The reaction O-NbF4* + H2O → O-NbF3(OH)* + HF (co-reactant's ligand exchange; following O-H* + NbF5 → O-NbF4* + HF; the grafted Nb is bonded to one O and one OH of the surface) on (101)-oriented alpha-cristobalite SiO2 with a silanol number of 4.9 OH/nm2 (all single silanols) (1.63 nm² supercell) was studied in HSE06-D3(BJ)//r²SCAN+rVV10, where its calculated electronic gap of the thin slab model with its surface states prior to the reaction step equals 5.40 eV, its energy of the slab's highest occupied state with respect to vacuum prior to reaction equals -9.33 eV, its slab LUMO energy relative to vacuum before the reaction step equals -3.93 eV, its calculated thin-slab Eg at the TS including surface states equals 5.91 eV, its calculated energy gap of the reacted thin slab including surface states once any gaseous product has left equals 5.58 eV and its post-reaction HOMO level of the slab relative to E_vac (any gaseous by-product removed) equals -9.24 eV.